a metal-ferroelectric-metal stack of (001)-oriented Pca2_1 Hf0.5Zr0.5O2 and Si-terminated CoSi2(001) at zero bias (8 cation planes thick, ordered alloy, fluorite-type CoSi2 strained to fit the film, abrupt single-domain model, polarization counted from cubic fluorite, with 1/2 O added for each outermost cation at its top interface) was studied in TASK on r2SCAN+rVV10 geometries (remark: not checked against measurements; the electrode is strained by up to 5.1%), where its ferroelectric modulation of the two-interface mean electron barrier (P↑ minus P↓) equals -0.98 eV.
a short-circuited Ir(001)/PbZr0.5Ti0.5O3(001)/Ir(001) capacitor with a tetragonal P4mm film (16 cation planes thick, ending in (Zr,Ti)O2 below and PbO above, ordered alloy, fcc Ir strained to fit the film, abrupt single-domain model) was studied in r2SCAN+rVV10 (remark: not checked against measurements; a band edge is near the Fermi level in r2SCAN+rVV10, so carriers may spill into the film), where its ferroelectric modulation of the two-interface mean electron barrier (P↑ minus P↓) equals 0.47 eV.